At the r2SCAN meta-GGA level, YPd2Si2 in I4/mmm (remark: not checked against measurements) shows an open-sheet share of the Fermi surface area of 75 % and a relative Fermi surface area of closed hole-like pockets of 24 %.
At the r2SCAN+rVV10//rev-vdW-DF2 level, the reaction CNH2* → NH2* + C* on Si-terminated NbSi2(10-12) (remark: not checked against measurements; the surface itself rearranges) shows an energy of reaction with all species adsorbed separately of -0.78 eV.
According to LAK on r2SCAN geometries, the 24 Zn atoms in amorphous In-Ga-Zn oxide (In:Ga:Zn = 1:3:2) (defect-free, quenched sample 2) (remark: such values missed their lab check; a learned potential made the glass) has a mean absolute C_Q(⁶⁷Zn) (all sites) of 22.6 MHz, a mean zinc-67 quadrupolar coupling magnitude C_Q for the 19 atoms with 4 oxygen nearest neighbours of 23.1 MHz and a mean zinc-67 quadrupolar coupling magnitude C_Q for the 4 atoms with 5 oxygen nearest neighbours of 23.2 MHz.
According to r2SCAN+rVV10, the reaction Si-H* + RuCp2 → Si-Ru(C5H5)* + CpH (RuCp2 = bis(cyclopentadienyl)ruthenium) on H-capped silicon (100)-(2×1) surface, one H on each atom of the dimers (lateral cell area: 1.18 nm²) (remark: not checked against measurements) has a ΔE<sub>r</sub> for forming the adsorbed products from the non-interacting reactants of 1.12 eV, a ΔE, separated reactants → separated products of 1.74 eV and a byproduct desorption energy, E<sub>des</sub> of 0.63 eV.
According to ωB97M(2)//PBE0-D3(BJ), the gas-phase reaction In(NMe2)2(OH) → In(NMe2)2 + OH (remark: not checked against measurements) has a bond dissociation energy at 298 K (as an enthalpy) of 365.8 kJ mol⁻¹.
At the r2SCAN+rVV10//rev-vdW-DF2 level, CH3CHCH adsorbed on Si-terminated hexagonal MoSi2(10-11) (remark: the same calculation in rev-vdW-DF2 missed its lab check) shows an E<sub>f</sub> (vs. CH<sub>4</sub>(g), H<sub>2</sub>(g)) of 2.18 eV.
At the HSE06-D3(BJ)//r2SCAN+rVV10 level, the reaction O-[C4H12NSi]* + Ru(EtCp)2 → O-Ru(EtCp)* + [C4H12NSi]EtCp (Ru(EtCp)2 = bis(ethylcyclopentadienyl)ruthenium) at a full inhibitor layer of bis(dimethylamino)dimethylsilane (bound by SiMe2(NMe2)2 + H* → SiC4H12N* + C2H7N; 2.1 per nm²) on OH-terminated amorphous SiO<sub>2</sub> (4.1 OH nm⁻²) (lateral cell area: 1.45 nm²) (remark: not checked against measurements; from a constrained structure, not a true saddle; one patch of a glass that a learned potential made; the slab has a lower form) shows a transition-state energy relative to the separated reactants of 3.63 eV and a surface reaction barrier starting from the adsorbed state of 4.48 eV.
At the r2SCAN on r2SCAN+rVV10 geometries level, a C atom (bonded to H and 2 C; C-C 1.35 to 1.49 Å; one of 2 alike) of gaseous cyclopentadiene (CpH) (isolated molecule) shows an atoms-in-molecules (AIM) charge on C in the ground state of 0.06 e and a net Bader charge of the core-ionized carbon atom, core-hole charge included of -1.18 e.
According to r2SCAN+rVV10, polar orthorhombic (Pca21) ZrO2 with Ti on 25% of the cation sites (stress-free, one quasi-random Zr24Ti8O64 cell) has a volume per cation of 33.28 Å³ and a mean polar displacement of the anions from their fluorite sites of 0.192 Å.
At the rev-vdW-DF2 level, an ordered monolayer of the phosphonic acid C11H23O3P (R-PO(OH)2 → RPO3H* + H*, R = undec-10-enyl, H* on a surface anion) on pristine (0001) face of the α polymorph of Al<sub>2</sub>O<sub>3</sub> (grafting density 5.11 molecules/nm², 1 per simulation cell) (remark: this kind of calculation missed its lab check; protons moved, so the layer isn't quite the equation's product; includes a rearrangement of the surface) shows a monolayer height, measured from the uncoated surface's highest atom to the molecules' highest atom with H omitted of 15.0 Å.
According to DFT (PBEsol), Ni_4 adsorbed on pristine β-Mo<sub>2</sub>N(001) (lowest in energy among the heaped or upright isomers) has a shortest Ni-Ni distance in the cluster of 2.25 Å, a shortest distance to a surface N atom of 1.85 Å, a cluster charge by Bader (QTAIM) partitioning of -0.32 e, a cluster net spin magnetic moment from Hirshfeld analysis of 0.8 Bohr magnetons and an adhesion energy of the cluster to the support, without cluster relaxation energy (positive = attractive) of 9.09 eV.
According to one-shot HSE06 on r2SCAN+rVV10 orbitals and geometries, a free-standing (11-20) film of 7 cation layers cut from wurtzite (P63mc) GaN (bare) (remark: not checked against measurements) has a surface energy γ (mean of both faces) of 1.88 J m⁻² and a total energy minus that of bulk wurtzite (B4, P63mc) of 478.5 meV per cation.
At the r2SCAN+rVV10 level, the reaction C2H4(g) → C2H4* (addition to dangling bonds; one C atom bonds to each site) at two neighbouring atoms of a step's edge (bare Si and bare Si) on 4H-SiC(000-1) with bilayer-height steps and H termination away from the reaction site (2.62 nm² slab cell) shows an interatomic distance of the shorter of the two new C-Si bonds after the reaction of 1.93 Å and a larger of the two new carbon–silicon bond lengths in the product structure of 1.93 Å.
According to r2SCAN with spin–orbit coupling, L21 Cu<sub>2</sub>TiAl (remark: not checked against measurements) has an areal ballistic conductance for transport normal to the (001) plane of 0.604 ×10¹⁵ S/m², an areal ballistic conductance for transport normal to the (110) plane of 0.646 ×10¹⁵ S/m², an areal ballistic conductance for transport normal to the (111) plane of 0.691 ×10¹⁵ S/m² and an orientation-averaged ballistic conductance per unit area of 0.654 ×10¹⁵ S/m².
At the RPBE//rev-vdW-DF2 level, Al(CH<sub>3</sub>)Cl<sub>2</sub> on the mixed aluminum/nickel-terminated NiAl (110) surface (remark: the same calculation in rev-vdW-DF2 missed its lab check) shows an energy of adsorption (negative = exothermic) of -0.63 eV and a formation energy relative to Al(s), CH<sub>4</sub>(g), HCl(g) and H<sub>2</sub>(g) of -2.05 eV.
At the PBE0-D3(BJ)//ωB97X-D3(BJ) level, the gas-phase dissociative electron attachment e⁻ + tBuCHO → (CH3)3CCO⁻ + H (parent molecule: 2,2-dimethylpropanal) (remark: not checked against measurements) shows an E<sub>th</sub> (thermochemical, 0 K) of 3.33 eV.
At the r2SCAN meta-GGA level, N bound to the Al vacancy in intermetallic Ru<sub>2</sub>Al<sub>3</sub> in I4/mmm (energetically preferred Al site, 1 Al and 4 Ru around N, vacancy creation energy counted, N supplied by NH<sub>3</sub> giving off H<sub>2</sub>, removed Al transferred to its elemental reservoir) (remark: not checked against measurements) shows a heat of solution without zero-point correction of 3.98 eV and a heat of solution with zero-point correction of 3.55 eV.
According to transition-state theory on rev-vdW-DF2//r2SCAN+rVV10, the reaction Ru(EtCp)2 → C14H17Ru* + H* (by C-H scission; Ru(EtCp)2 = bis(ethylcyclopentadienyl)ruthenium) at a full inhibitor layer of acetic acid (bound by AcOH → C2H3O2* + ½ H2; 6.8 per nm²), less one molecule per cell, on bare Co(0001) slab (cell footprint 1.47 nm², gas pressure set to 10 Pa) (remark: not checked against measurements; assumes that the H is carried off; with estimated vibrations) has a log10 of the site-normalised net rate (s⁻¹) at 150 °C, parallel reactions not considered of -8.9, a log10 of the site-normalised net rate (s⁻¹) at 250 °C, parallel reactions not considered of -7.4 and a log10 of the site-normalised net rate (s⁻¹) at 350 °C, parallel reactions not considered of -6.4.
According to ωB97M-V//PBE0-D3(BJ), the gas-phase reaction SiCl3OC(CH3)(CHC(CH3)(O)) → CH3C(O)CHCCH2 + SiCl3OH (remark: not checked against measurements) has a 298 K enthalpy of reaction of 128.2 kJ mol⁻¹.
At the transition-state theory on ωB97M-V//r2SCAN+rVV10 level, bis(cyclopentadienyl)dimethylhafnium adsorbed on a full inhibitor layer of butanethiol (bound by BuSH + OH* → C4H9S* + H2O; 3.3 per nm²) on OH-terminated amorphous HfO<sub>2</sub> (6.7 OH nm⁻²) (lateral cell area: 1.19 nm²) (remark: not checked against measurements; one patch of a glass that a learned potential made; with estimated vibrations) shows an activation energy of non-dissociative desorption at 250 °C (Arrhenius) of 0.75 eV, a decadic logarithm of the molecular desorption rate constant in s⁻¹ at 150 °C of 8.8, a decadic logarithm of the molecular desorption rate constant in s⁻¹ at 250 °C of 10.5 and a decadic logarithm of the molecular desorption rate constant in s⁻¹ at 350 °C of 11.7.
According to ωB97M-V//ωB97X-D3(BJ), dissociative electron capture by gaseous Rh(CO)(PF<sub>3</sub>) to form the Rh(CO)⁻ anion and neutral PF<sub>3</sub> (remark: not checked against measurements; unsure, as CCSD(T) disagrees) has an E<sub>th</sub> (thermochemical, 0 K) of 0.48 eV.
According to r2SCAN+rVV10//rev-vdW-DF2, COOH(ads) → COH(ads) + O(ads) on the Ir(111) surface (remark: not checked against measurements) has an energy of reaction with all species adsorbed separately of 0.20 eV.
According to scalar-relativistic r2SCAN, a pair of neutral Ba and Os atoms in vacuum (spin treatment: unrestricted, state: lowest found) (remark: spin-contaminated, so the true ground state's may differ) has a number of excess majority-spin electrons at a distance of 0.8 Å of 0.00.
At the r2SCAN meta-GGA level, oxygen vacancy near the a-Al<sub>2</sub>O<sub>3</sub>/a-InGaZn<sub>4</sub>O<sub>7</sub> interface (within non-crystalline Al<sub>2</sub>O<sub>3</sub>, 0.4 Å from interface no. 2) (remark: one site in one model; one charge is only metastable; a nearby site is lower; a lower state of another sort isn't counted; includes a wider rearrangement of the stack; an unsure charge correction; a lower structure may be missing; the same calculation in HSE06 missed its lab check) shows an ε(+2/+1) − E<sub>VBM</sub>, a-InGaZn<sub>4</sub>O<sub>7</sub> of 2.62 eV and an ε(+2/0) − E<sub>VBM</sub>, a-InGaZn<sub>4</sub>O<sub>7</sub> of 2.00 eV.
At the TASK level, a missing O atom near the interface of Al<sub>2</sub>O<sub>3</sub> with 4H-SiC(0001) (0.8 Å into the amorphous Al2O3 from interface 1, the Si face, (0001), of 4H-SiC against Al2O3, at a site bonded to 1 Al + 1 Si) (remark: one site in one model; a metastable level in HSE06; includes a wider rearrangement of the stack; the same calculation in HSE06 missed its lab check) shows an ε(+1/0) − E<sub>VBM</sub>, 4H-SiC of 0.73 eV.
At the B2GP-PLYP-D3(BJ)//ωB97X-D3(BJ) level, the gas-phase dissociative ionization e⁻ + ZrCl3(NEtMe) → ZrCl2(NEtMe)⁺ (rearranged) + Cl + 2 e⁻ (remark: not checked against measurements) shows an E<sub>th</sub> (thermochemical, 0 K) of 11.60 eV.
According to PBE0-D3(BJ)//ωB97X-D3(BJ), the gas-phase dissociative electron attachment e⁻ + InMe3(NCMe) → InMe3⁻ + MeCN (NCMe: acetonitrile) (remark: not checked against measurements) has an E<sub>th</sub> (thermochemical, 0 K) of 0.19 eV.
According to B2GP-PLYP-D3(BJ)//ωB97X-D3(BJ), gaseous InH2(NMe2) (name: (dimethylamido)dihydridoindium) (remark: not checked against measurements) has a vertical ionisation energy (VIE) of 7.87 eV, an adiabatic ionization energy of 7.39 eV, an adiabatic electron affinity EA_ad of 0.37 eV and a VDE (anion) of 1.09 eV.
At the r2SCAN+rVV10 level, beryllium- and titanium-codoped wurtzite AlN, with 25% and 25% of cation sites occupied, respectively (fully relaxed Al<sub>24</sub>Be<sub>12</sub>Ti<sub>12</sub>N<sub>48</sub> supercell, one special quasi-random structure) shows an effective coordination number of Al of 4.0, a mean bond length at Al sites of 1.883 Å, an effective coordination number of Be of 3.6, a mean bond length at Be sites of 1.780 Å, an effective coordination number of Ti of 3.9 and a mean bond length at Ti sites of 1.921 Å.
At the rev-vdW-DF2 level, solid Ga(thf)Cl3 (molecular crystal, space group P21/m, 2 formula units per primitive cell) shows a mass density of 1.894 g/cc, a cell edge length parallel to the unique axis of 10.575 Å and a lowest Γ-point optical phonon wavenumber of 20 cm⁻¹.
According to LAK, L12 LuGa<sub>3</sub> (at the r2SCAN equilibrium geometry) has a mean Fermi velocity v<sub>F</sub> of 10.6 ×10⁵ m/s.
According to optB88-vdW//rev-vdW-DF2, the surface step Al(CH<sub>2</sub>CHCH<sub>2</sub>)(N(CH<sub>3</sub>)<sub>2</sub>)* → Al(CH<sub>2</sub>CHCH<sub>2</sub>)* + N(CH<sub>3</sub>)<sub>2</sub>* on the Al/Co-terminated CoAl(110) surface (remark: this method puts whole depositions too far uphill) has an energy of reaction with all species adsorbed separately of 0.35 eV.